Simulation summary

Compound & System & Theory & Remark & Result \\
\hline
the aqueous cleavage of the Si-Si bond of SiH2-SiH2 in the ring SiH2(SiH2)4 (a cluster model of amorphous silicon) by F⁻ & 3 further explicit waters, etchant at 1 mol/L, associative path & DLPNO-CCSD(T)/CBS//B3LYP-D4 plus ωB97M-V/SMD solvation & this method missed its lab check; no saddle was found, so a constrained structure stands in for it; in ωB97M-V/SMD it lies below a neighboring minimum, so is no barrier from that side & Gibbs energy change from the separated reactants to transition state 2 (Si–Si bond scission) at 25 °C 76.0 kJ mol⁻¹; relative Gibbs energy of the third transition state (Si-O bond formation, 25 °C, separated reactants = 0) 80.2 kJ mol⁻¹ \\
the aqueous cleavage of the Si-N bond of Si(NH2)3-NHSiF3 (a cluster model of silicon nitride) by water (helped by H3PO4) & 3 further explicit waters, etchant at 1 mol/L, associative path & r²SCAN-D4/SMD//B3LYP-D4 & this method missed its lab check; in ωB97M-V/SMD it lies below a neighboring minimum, so is no barrier from that side & ΔG‡(TS2, H transfer) measured from the separated reactants at 25 °C -26.8 kJ mol⁻¹; Gibbs free energy change at 25 °C from the separated reactants to the third transition state (2 H transfers) -28.0 kJ mol⁻¹; relative Gibbs energy of TS4 (hydrogen transfer, 25 °C, separated reactants taken as zero) -19.7 kJ mol⁻¹; G(TS5) − G(separated reactants) for H transfer at 25 °C -21.1 kJ mol⁻¹ \\
reaction Ge(OH)$_{3}$-OH + HF + H$_{3}$O⁺ (Ge–O cleavage, aq) & explicit solvation by 3 extra waters, 1 molar etchant in preassociated form, associative channel & ωB97M-V/SMD//B3LYP-D4 & this method missed its lab check; in ωB97M-V/SMD it lies below a neighboring minimum, so is no barrier from that side & ΔG‡(TS2, H transfer) measured from the separated reactants at 25 °C 12.9 kJ mol⁻¹ \\
peracetic acid oxidation of the Si–H bond of the Si model cluster Si(SiH$_{3}$)(OH)$_{2}$–H in aqueous solution & stepwise oxidation mechanism, 3 additional explicit waters, etchant concentration 1 mol/L & LC-ωPBE-D3(BJ)/SMD//B3LYP-D4 & this method missed its lab check; in ωB97M-V/SMD it lies below a neighboring minimum, so is no barrier from that side & ΔG‡(TS2, H transfer) measured from the separated reactants at 25 °C 51.2 kJ mol⁻¹ \\
water attack facilitated by NH$_{3}$(aq) on the SiN_x model cluster Si(NH$_{2}$)$_{2}$F-NHSiH$_{3}$ with rupture of the Si–N bond & 1 M etchant, 3 more waters treated explicitly, associative channel & ωB97M-V/SMD//B3LYP-D4 & this method missed its lab check; in ωB97M-V/SMD it lies below a neighboring minimum, so is no barrier from that side & ΔG‡(TS2, H transfer) measured from the separated reactants at 25 °C 23.0 kJ mol⁻¹; G(TS3, H transfer) − G(isolated reactants) at 25 °C -5.0 kJ mol⁻¹ \\
aqueous cleavage of the Si-O bond of Si-OH at a corner of the cage Si4O6, whose other corners bear H (a cluster model of SiO2) by HF with H3O⁺ & explicit solvation by 3 extra waters, 1 molar etchant in preassociated form, associative channel & ωB97M-V/SMD//B3LYP-D4 & this method missed its lab check; in ωB97M-V/SMD it lies below a neighboring minimum, so is no barrier from that side & ΔG‡(TS2, H transfer) measured from the separated reactants at 25 °C 34.6 kJ mol⁻¹ \\
Si–N bond scission in aqueous Si(CH$_{2}$SiH$_{3}$)(OH)$_{2}$-NHSiH$_{3}$, a molecular model of SiCN, by H2O with the aid of H$_{3}$PO$_{4}$ & 1 M etchant, 3 more waters treated explicitly, associative channel & ωB97M-V/SMD//B3LYP-D4 & this method missed its lab check; in ωB97M-V/SMD it lies below a neighboring minimum, so is no barrier from that side & ΔG‡(TS2, H transfer) measured from the separated reactants at 25 °C 27.7 kJ mol⁻¹ \\
aqueous Si–Si hydrolysis of the silicon model cluster SiH$_{2}$(OH)–Si(SiH$_{3}$)$_{3}$ & adduct-free direct route in pure H₂O, 3 explicit waters in addition to the reactants & ωB97M-V/SMD//B3LYP-D4 & this method missed its lab check; in ωB97M-V/SMD it lies below a neighboring minimum, so is no barrier from that side & ΔG‡(TS2, H transfer) measured from the separated reactants at 25 °C 45.6 kJ mol⁻¹ \\
the aqueous cleavage of the Si-N bond of SiF3-NHSiH3 (a cluster model of silicon nitride) by water (helped by NH4⁺) & 3 further explicit waters, etchant at 1 mol/L, associative path & ωB97M-V/SMD//B3LYP-D4 & this method missed its lab check; in ωB97M-V/SMD it lies below a neighboring minimum, so is no barrier from that side & ΔG‡(TS2, H transfer) measured from the separated reactants at 25 °C 26.2 kJ mol⁻¹; G(TS3, H transfer) − G(isolated reactants) at 25 °C 23.7 kJ mol⁻¹ \\
water-induced Ge–O bond scission in the SiGe-oxide model cluster Ge(OH)$_{3}$-OSiH$_{3}$ in aqueous media & pure water, 3 explicit water molecules added, via the associative pathway & ωB97M-V/SMD//B3LYP-D4 & this method missed its lab check; in ωB97M-V/SMD it lies below a neighboring minimum, so is no barrier from that side & ΔG(TS2, 2 H transfers) vs. separated reactants at 25 °C 48.6 kJ mol⁻¹; G(TS3, H transfer) − G(isolated reactants) at 25 °C 46.4 kJ mol⁻¹; ΔG(TS4) vs. separated reactants (Ge–O cleavage, 25 °C) 41.5 kJ mol⁻¹ \\
aqueous cleavage of the Si-B bond of SiH2(OH)-BH3⁻ (a cluster model of boron-doped silicon) by HF & extra explicit H2O: 3, etchant: 1 mol/L, pathway: direct, no adduct & PBE0-D3(BJ)/SMD//B3LYP-D4 & this method missed its lab check; no saddle was found, so a constrained structure stands in for it & Gibbs energy of the second transition state relative to the separated reactants (Si-F forms and Si-B breaks, 25 °C) 49.9 kJ/mol \\
aqueous oxidation of the Si-H bond of Si-H at a corner of a ten-atom cage cut from silicon and capped with H, as on a (111) face (a cluster model of silicon) by HO2⁻ & stepwise oxidation mechanism, 3 additional explicit waters, etchant concentration 1 mol/L & ωB97M-V/C-PCM//B3LYP-D4 & this method missed its lab check; probably too high, as this functional overestimates saddles with a long O-O bond & free energy of the second transition state (formation of the H-O bond with cleavage of the Si-H and O-O bonds) with respect to the isolated reactants at 25 °C 85.1 kJ mol⁻¹ \\
oxidation of the Si–H bond in Si(OH)$_{2}$F-H by HO$_{2}$⁻ in water & stepwise oxidation mechanism, 3 additional explicit waters, etchant concentration 1 mol/L & ωB97M-V/C-PCM//B3LYP-D4 & this method missed its lab check; probably too high, as this functional overestimates saddles with a long O-O bond & free energy of the second transition state (formation of the H-O bond with cleavage of the Si-H and O-O bonds) with respect to the isolated reactants at 25 °C 34.3 kJ mol⁻¹ \\
breaking of the germanium-germanium bond in Ge(GeH$_{3}$)F$_{2}$-GeH$_{3}$ (a molecular model of germanium) by liquid water & adduct-free direct route in pure H₂O, 3 explicit waters in addition to the reactants & r²SCAN-D4/SMD//B3LYP-D4 & this method missed its lab check; in ωB97M-V/SMD it lies below a neighboring minimum, so is no barrier from that side & ΔG‡(TS2, H transfer) measured from the separated reactants at 25 °C 113.9 kJ mol⁻¹ \\
Si-O bond-breaking reaction in wet etching of borosilicate glass (modeled as a Si(OH)$_{3}$-OB(OH)$_{2}$ cluster) by aqueous HF & 1 M etchant, 3 more waters treated explicitly, associative channel & LC-ωPBE-D3(BJ)/SMD//B3LYP-D4 & this method missed its lab check; in ωB97M-V/SMD it lies below a neighboring minimum, so is no barrier from that side & ΔG‡(TS2, H transfer) measured from the separated reactants at 25 °C 30.2 kJ mol⁻¹; ΔG(separated reactants → Si-O cleavage TS3) at 25 °C 35.4 kJ mol⁻¹ \\
reaction WO$_{2}$(OH)-OWO$_{2}$OH + HO$_{2}$⁻ (aq, W-O cleavage, anion O-O bond kept, WO$_{3}$ cluster model) & 3 additional explicit waters, etchant concentration 1 mol/L, via initial coordination of the entering group to the metal & LC-ωPBE-D3(BJ)/SMD//B3LYP-D4 & this method missed its lab check; in ωB97M-V/SMD it lies below a neighboring minimum, so is no barrier from that side; includes the metal's uptake of water; the metal may hold too few waters; forms with a further bridge, which can be much lower, were left out & ΔG‡(TS2, H transfer) measured from the separated reactants at 25 °C -83.9 kJ mol⁻¹; ΔG(separated reactants → W-O cleavage TS3) at 25 °C -61.4 kJ mol⁻¹ \\